Calculated properties

When Al4CS4 (Cmc2_1) is calculated with PBEsol, the electron effective mass is 0.32 m_e.

When Y3Mn3S8 (R-3m) is calculated with PBEsol (remark: not the ground state), the density of states within about 0.4 eV of the Fermi level is 0.190 states/eV per atom, the spin polarisation near the Fermi level is 75.91 % and the largest spin moment on one atom is 4.105 μB.

When the (1 1 0) surface plane of Ir2O2F3 (C2/c) (8.7 Å thick film) is calculated with r2SCAN, the mean distance to the nearest neighbour is 1.948 Å, the distance between the film's outermost nuclei is 8.009 Å and the shortest distance between two atoms is 1.794 Å.

When CoPSe (cobalt phosphoselenide) (Pca2_1) is calculated with PBEsol (remark: without LO-TO splitting), the highest zone-center phonon is 417 cm-1.

When the (100) surface of Li2PbGeSe4 (I-42m) (10.3 Å film) is calculated with optPBE-vdW, the electron affinity is 4.42 eV.

When Sb substituting for Po in Cs2PoCl2Br4 (I4/mmm) (1 in 4) is calculated with r2SCANh, the calculated widest gap near the Fermi level is 1.703 eV, the calculated gap between filled and empty levels is 0.903 eV, the net spin moment of the cell is 1 μB and the largest spin moment on one atom is 0.234 μB.

We ran DSH on Sc4In2AlN7 (Cm) and found that its calculated widest gap near the Fermi level is 2.637 eV and its calculated gap between filled and empty levels is 2.637 eV.

When a neutral Si-on-In antisite in Cr6InSi (Pm-3) (32-atom cell) is calculated with SCAN, the density of states within about 0.4 eV of the Fermi level is 0.702 states/eV per atom.

When the (11-20) surface plane of CsRbY2Se4 (P-6m2) (8.4 Å thick film) is calculated with N12-SX, the calculated band gap is 3.14 eV.

We ran HSE06 on the (1 0 1) surface plane of Ni4AgAl5 (P4/mmm) (11.3 Å thick film) and found that its work function is 4.34 eV.

We ran HLE16 on I on the Se site (ISe) (site 2 of 2) in Pb7S3Se2Te2 (P1) (1 of 4 replaced) and found that its calculated widest gap near the Fermi level is 1.352 eV and its calculated gap between filled and empty levels is 0.000 eV.

When Fe2Co2Ni (R3m) is calculated with EAM (force field), the bulk modulus is 153 GPa.